First-principles data

Compound & Case & Method & Remark & Result \\
\hline
splitting of surface-bound SiHBr$_3$ into surface-bound SiHBr$_2$ and one bromine adatom on the silicon/titanium-terminated (131) face of C54 TiSi$_2$ (a-axis shortest, c-axis longest) & - & harmonic transition-state theory on r2SCAN+rVV10//rev-vdW-DF2 & the same calculation in rev-vdW-DF2 missed its lab check on barriers; it probably has a faster way to split; further bonds break past the saddle & log10 of the forward rate constant in s⁻¹ (200 °C) 11.4; log10 of the forward rate constant in s⁻¹ (300 °C) 11.7; log10 of the forward rate constant in s⁻¹ (400 °C) 11.9; log10 of the backward rate constant in s⁻¹ (300 °C, per site at unit coverages) -8.9; log10 of the reaction probability per collision from the gas (300 °C) 0.0 \\
ALD surface step MoOCl$_3$* + Si* → MoOCl$_2$* + SiCl* on Mo(110) with 10.7 nm⁻² of preadsorbed Si & 1.12 nm² of surface per periodic cell & harmonic transition-state theory on r2SCAN+rVV10//rev-vdW-DF2 & the same calculation in rev-vdW-DF2 missed its lab check on clean surfaces' barriers; the surface itself rearranges; an adsorbed state may be short-lived; may be too fast, as any rise to the separated fragments isn't counted & log10 of the forward rate constant in s⁻¹ (200 °C, per site at unit coverages) 7.9; log10 of the forward rate constant in s⁻¹ (300 °C, per site at unit coverages) 8.7; log10 of the forward rate constant in s⁻¹ (400 °C, per site at unit coverages) 9.3 \\